Simulation summary

r2SCAN-D4/SMD//B3LYP-D4 with no outer waters predicts that the aqueous conversion of [TiO(C2H3O2)(OH)2(H2O)2]⁻ (distorted octahedral, singlet, ligand bound by 1 carboxyl O) to [Ti(C2H3O2)(OH)4]⁻ (trigonal bipyramidal, singlet, ligand bound by 1 carboxyl O) (balanced by liquid water; ligand, in any protonation state: acetate) (remark: not checked against measurements) has a Gibbs energy change under standard-state conditions at 25 °C of -15.9 kJ mol⁻¹. ωB97M-V/SMD//B3LYP-D4 with no outer waters predicts that the aqueous conversion of [Zn(C2H7NO)(H2O)4]²⁺ (octahedral, singlet, ligand bound by 1 alcohol OH and 1 amine N, protonated at coordinated alcohol O) to [Zn(C2H7NO)(H2O)3]²⁺ (trigonal bipyramidal, singlet, ligand bound by 1 alcohol OH and 1 amine N, protonated at coordinated alcohol O) (balanced by liquid water; ligand, in any protonation state: ethanolamine) (remark: not checked against measurements) has a Gibbs energy change under standard-state conditions at 25 °C of 9.6 kJ mol⁻¹. PBE0-D3(BJ)/SMD//B3LYP-D4 with no outer waters predicts that the aqueous conversion of [Zn(NO3)(H2O)5]⁺ (octahedral, singlet, ligand bound by 1 O) to [Zn(NO3)(H2O)4]⁺ (octahedral, singlet, ligand bound by 2 O) (balanced by liquid water; ligand, in any protonation state: nitrate) (remark: not checked against measurements) has a Gibbs energy change under standard-state conditions at 25 °C of -4.0 kJ mol⁻¹. LC-ωPBE-D3(BJ)/SMD//B3LYP-D4 with no outer waters predicts that the aqueous conversion of [Sr(NH3)(H2O)8]²⁺ (tricapped trigonal prismatic, singlet) to [Sr(NH3)(H2O)7]²⁺ (square antiprismatic, singlet) (any H2O consumed or released counted as liquid water) (remark: not checked against measurements) has a Gibbs energy change under standard-state conditions at 25 °C of -12.8 kJ mol⁻¹. ωB97M-V/SMD//B3LYP-D4 with no outer waters predicts that the aqueous conversion of [MoO2(C6H5O2)2] (distorted octahedral, singlet, ligand bound by 2 phenolic O and 2 phenolic OH, protonated at coordinated phenolic O ×2) to [MoO2(C6H5O2)(C6H6O2)(OH)] (octahedral, singlet, ligand bound by 1 phenolic O and 2 phenolic OH, protonated at coordinated phenolic O ×2 and phenolic O) (balanced by liquid water; ligand, in any protonation state: catecholate) (remark: not checked against measurements) has a Gibbs energy change under standard-state conditions at 25 °C of 13.0 kJ mol⁻¹. ωB97M-V/SMD//B3LYP-D4 with no outer waters predicts that the aqueous conversion of [BiF2(H2O)5]⁺ (distorted pentagonal bipyramidal, singlet) to [BiF2(H2O)4]⁺ (octahedral, singlet) (any H2O consumed or released counted as liquid water) (remark: not checked against measurements) has a Gibbs energy change under standard-state conditions at 25 °C of 0.6 kJ mol⁻¹. ωB97M-V/SMD//B3LYP-D4 with no outer waters predicts that the aqueous conversion of [W(OH)5(H2O)]⁻ (distorted octahedral, triplet) to [W(OH)5]⁻ (trigonal bipyramidal, triplet) (balanced by liquid water) (remark: not checked against measurements) has a Gibbs energy change under standard-state conditions at 25 °C of -3.0 kJ mol⁻¹. PBE0-D3(BJ)/SMD//B3LYP-D4 with no outer waters gives the aqueous conversion of [NiCl3(H2O)3]⁻ (octahedral, triplet) to [NiCl3(H2O)2]⁻ (square pyramidal, triplet) (any H2O consumed or released counted as liquid water) (remark: not checked against measurements) a Gibbs energy change under standard-state conditions at 25 °C of 3.2 kJ mol⁻¹. LC-ωPBE-D3(BJ)/SMD//B3LYP-D4 with no outer waters predicts that the aqueous conversion of [Sc(C2H5O7P2)(OH)(H2O)3]⁻ (distorted octahedral, singlet, ligand bound by 2 phosphoryl O, protonated at alcohol O and phosphoryl O) to [Sc(C2H4O7P2)(H2O)4]⁻ (octahedral, singlet, ligand bound by 2 phosphoryl O, protonated at alcohol O) (balanced by liquid water; ligand, in any protonation state: 1-hydroxyethane-1,1-diphosphonate) (remark: not checked against measurements) has a Gibbs energy change under standard-state conditions at 25 °C of 12.9 kJ mol⁻¹. ωB97M-V/SMD//B3LYP-D4 with 12 explicit outer waters and a learned potential's vibrations gives the aqueous conversion of [Ba(OH)2(H2O)5] (capped trigonal prismatic, singlet) to [Ba(OH)2(H2O)6] (dodecahedral, singlet) (balanced by liquid water) (remark: not checked against measurements; unsure by about 10 kJ/mol) a Gibbs energy change under standard-state conditions at 25 °C of 27.0 kJ mol⁻¹. ωB97M-V/SMD//B3LYP-D4 with no outer waters predicts that the aqueous conversion of [B(HO2)2(OH)2]⁻ (tetrahedral, singlet, ligand bound by 2 O, protonated at O ×2) to [B(HO2)(O2)(OH)]⁻ (tetrahedral, singlet, ligand bound by 3 O, protonated at O) (balanced by liquid water; ligand, in any protonation state: peroxide) (remark: not checked against measurements) has a Gibbs energy change under standard-state conditions at 25 °C of 21.9 kJ mol⁻¹. r2SCAN-D4/SMD//B3LYP-D4 with no outer waters predicts that the aqueous conversion of [Hg(NH2OH)(H2O)5]²⁺ (distorted octahedral, singlet, ligand bound by 1 amine N, protonated at O on N) to [Hg(NH2OH)(H2O)3]²⁺ (tetrahedral, singlet, ligand bound by 1 amine N, protonated at O on N) (balanced by liquid water; ligand, in any protonation state: hydroxylamine) (remark: not checked against measurements) has a Gibbs energy change under standard-state conditions at 25 °C of 14.2 kJ mol⁻¹. ωB97M-V/SMD//B3LYP-D4 with no outer waters gives the aqueous conversion of [Co(C2O4)(OH)(H2O)3]⁻ (octahedral, quartet, ligand bound by 2 carboxyl O) to [Co(C2O4)(OH)(H2O)2]⁻ (trigonal bipyramidal, quartet, ligand bound by 2 carboxyl O) (balanced by liquid water; ligand, in any protonation state: oxalate) (remark: not checked against measurements) a Gibbs energy change under standard-state conditions at 25 °C of 5.9 kJ mol⁻¹. ωB97M-V/SMD//B3LYP-D4 with 12 explicit outer waters and a learned potential's vibrations predicts that the aqueous conversion of [MnCl3(H2O)2]⁻ (trigonal bipyramidal, sextet) to [MnCl3(H2O)3]⁻ (octahedral, sextet) (any H2O consumed or released counted as liquid water) (remark: not checked against measurements; unsure by about 10 kJ/mol) has a Gibbs energy change under standard-state conditions at 25 °C of 2.0 kJ mol⁻¹. PBE0-D3(BJ)/SMD//B3LYP-D4 with no outer waters predicts that the aqueous conversion of [Sn(C2O4)(H2O)2] (distorted seesaw, singlet, ligand bound by 2 carboxyl O) to [Sn(C2O4)(H2O)3] (square pyramidal, singlet, ligand bound by 2 carboxyl O) (balanced by liquid water; ligand, in any protonation state: oxalate) (remark: not checked against measurements) has a Gibbs energy change under standard-state conditions at 25 °C of 8.4 kJ mol⁻¹. LC-ωPBE-D3(BJ)/SMD//B3LYP-D4 with no outer waters gives the aqueous conversion of [Si(C4H4O5)(OH)2(H2O)] (trigonal bipyramidal, singlet, ligand bound by 1 alcohol O and 1 carboxyl O, protonated at carboxyl O) to [Si(C4H4O5)(OH)2] (tetrahedral, singlet, ligand bound by 1 alcohol O and 1 carboxyl O, protonated at carboxyl O) (balanced by liquid water; ligand, in any protonation state: L-malate) (remark: not checked against measurements) a Gibbs energy change under standard-state conditions at 25 °C of -5.5 kJ mol⁻¹. ωB97M-V/SMD//B3LYP-D4 with no outer waters gives the aqueous conversion of [BiF3(H2O)2] (distorted square pyramidal, singlet) to [BiF3(H2O)] (seesaw, singlet) (balanced by liquid water) (remark: not checked against measurements) a Gibbs energy change under standard-state conditions at 25 °C of -1.8 kJ mol⁻¹. LC-ωPBE-D3(BJ)/SMD//B3LYP-D4 with no outer waters predicts that the aqueous conversion of [In(OH)2(H2O)4]⁺ (octahedral, singlet) to [In(OH)2(H2O)5]⁺ (pentagonal bipyramidal, singlet) (balanced by liquid water) (remark: not checked against measurements) has a Gibbs energy change under standard-state conditions at 25 °C of 20.3 kJ mol⁻¹. r2SCAN-D4/SMD//B3LYP-D4 with no outer waters gives the aqueous conversion of [Cu(C4H4O4)(H2O)5] (octahedral, doublet, ligand bound by 1 carboxyl O) to [Cu(C4H4O4)(H2O)3] (square pyramidal, doublet, ligand bound by 2 carboxyl O) (balanced by liquid water; ligand, in any protonation state: succinate) (remark: not checked against measurements) a Gibbs energy change under standard-state conditions at 25 °C of 5.6 kJ mol⁻¹. r2SCAN-D4/SMD//B3LYP-D4 with no outer waters predicts that the aqueous conversion of [WO2(C2H4O2)2(OH)2] (distorted octahedral, singlet, ligand bound by 2 carboxyl O, protonated at carboxyl O ×2) to [WO(C2H3O2)(C2H4O2)(OH)3] (octahedral, singlet, ligand bound by 2 carboxyl O, protonated at carboxyl O) (balanced by liquid water; ligand, in any protonation state: acetate) (remark: not checked against measurements) has a Gibbs energy change under standard-state conditions at 25 °C of 5.2 kJ mol⁻¹. r2SCAN-D4/SMD//B3LYP-D4 with no outer waters gives the aqueous conversion of [TiF3(OH)2]⁻ (trigonal bipyramidal, singlet) to [TiF3(OH)2(H2O)]⁻ (octahedral, singlet) (any H2O consumed or released counted as liquid water) (remark: not checked against measurements) a Gibbs energy change under standard-state conditions at 25 °C of 6.8 kJ mol⁻¹. PBE0-D3(BJ)/SMD//B3LYP-D4 with no outer waters gives the aqueous conversion of [Bi(OH)3] (trigonal pyramidal, singlet) to [Bi(OH)3(H2O)] (seesaw, singlet) (any H2O consumed or released counted as liquid water) (remark: not checked against measurements) a Gibbs energy change under standard-state conditions at 25 °C of 9.4 kJ mol⁻¹. r2SCAN-D4/SMD//B3LYP-D4 with no outer waters gives the aqueous conversion of [Cd(H2O)7]²⁺ (capped trigonal prismatic, singlet) to [Cd(H2O)5]²⁺ (trigonal bipyramidal, singlet) (balanced by liquid water) (remark: not checked against measurements) a Gibbs energy change under standard-state conditions at 25 °C of 17.3 kJ mol⁻¹. ωB97M-V/SMD//B3LYP-D4 with no outer waters gives the aqueous conversion of [MoCl(OH)4(H2O)]⁻ (distorted octahedral, triplet) to [MoOCl(OH)2(H2O)]⁻ (trigonal bipyramidal, singlet) (any H2O consumed or released counted as liquid water) (remark: not checked against measurements) a Gibbs energy change under standard-state conditions at 25 °C of 12.5 kJ mol⁻¹. PBE0-D3(BJ)/SMD//B3LYP-D4 with no outer waters gives the aqueous conversion of [Cu(S2O3)(H2O)3]⁻ (roughly seesaw, singlet, ligand bound by 1 S) to [Cu(S2O3)(H2O)]⁻ (linear, singlet, ligand bound by 1 S) (balanced by liquid water; ligand, in any protonation state: thiosulfate) (remark: not checked against measurements) a Gibbs energy change under standard-state conditions at 25 °C of -4.8 kJ mol⁻¹. r2SCAN-D4/SMD//B3LYP-D4 with no outer waters gives the aqueous conversion of [SiO(C6H4O2)(OH)2]²⁻ (tetrahedral, singlet, ligand bound by 1 phenolic O) to [Si(C6H4O2)(OH)4]²⁻ (trigonal bipyramidal, singlet, ligand bound by 1 phenolic O) (balanced by liquid water; ligand, in any protonation state: catecholate) (remark: not checked against measurements) a Gibbs energy change under standard-state conditions at 25 °C of 8.2 kJ mol⁻¹. LC-ωPBE-D3(BJ)/SMD//B3LYP-D4 with no outer waters predicts that the aqueous conversion of [Cu(C3H4N2)(H2O)3]⁺ (roughly seesaw, singlet, ligand bound by 1 ring N, protonated at ring N) to [Cu(C3H4N2)(H2O)]⁺ (linear, singlet, ligand bound by 1 ring N, protonated at ring N) (balanced by liquid water; ligand, in any protonation state: pyrazole) (remark: not checked against measurements) has a Gibbs energy change under standard-state conditions at 25 °C of -14.8 kJ mol⁻¹. PBE0-D3(BJ)/SMD//B3LYP-D4 with no outer waters gives the aqueous conversion of [Hf(C2H5O2)(OH)3(H2O)] (distorted octahedral, singlet, ligand bound by 1 alcohol O and 1 alcohol OH, protonated at coordinated alcohol O) to [Hf(C2H5O2)(OH)3(H2O)2] (octahedral, singlet, ligand bound by 1 alcohol O, protonated at alcohol O) (balanced by liquid water; ligand, in any protonation state: ethylene glycol) (remark: not checked against measurements) a Gibbs energy change under standard-state conditions at 25 °C of 7.0 kJ mol⁻¹. PBE0-D3(BJ)/SMD//B3LYP-D4 with no outer waters predicts that the aqueous conversion of [La(OH)2(H2O)5]⁺ (distorted pentagonal bipyramidal, singlet) to [La(OH)2(H2O)3]⁺ (square pyramidal, singlet) (any H2O consumed or released counted as liquid water) (remark: not checked against measurements) has a Gibbs energy change under standard-state conditions at 25 °C of -15.7 kJ mol⁻¹. PBE0-D3(BJ)/SMD//B3LYP-D4 with no outer waters predicts that the aqueous conversion of [Cu(C6H5O2)(H2O)3]⁺ (square pyramidal, doublet, ligand bound by 1 phenolic O and 1 phenolic OH, protonated at coordinated phenolic O) to [Cu(C6H5O2)(H2O)5]⁺ (octahedral, doublet, ligand bound by 1 phenolic O, protonated at phenolic O) (balanced by liquid water; ligand, in any protonation state: catecholate) (remark: not checked against measurements) has a Gibbs energy change under standard-state conditions at 25 °C of 10.5 kJ mol⁻¹. ωB97M-V/SMD//B3LYP-D4 with no outer waters predicts that the aqueous conversion of [Pb(NO3)(H2O)4]⁺ (roughly square pyramidal, singlet, ligand bound by 1 O) to [Pb(NO3)(H2O)2]⁺ (pyramidal, with the ion at the apex, singlet, ligand bound by 2 O) (balanced by liquid water; ligand, in any protonation state: nitrate) (remark: not checked against measurements) has a Gibbs energy change under standard-state conditions at 25 °C of -13.2 kJ mol⁻¹. ωB97M-V/SMD//B3LYP-D4 with no outer waters predicts that the aqueous conversion of [Ce(C3H2O4)(OH)(H2O)6] (dodecahedral, doublet, ligand bound by 1 carboxyl O) to [Ce(C3H2O4)(OH)(H2O)3] (octahedral, doublet, ligand bound by 2 carboxyl O) (balanced by liquid water; ligand, in any protonation state: malonate) (remark: not checked against measurements) has a Gibbs energy change under standard-state conditions at 25 °C of -12.2 kJ mol⁻¹.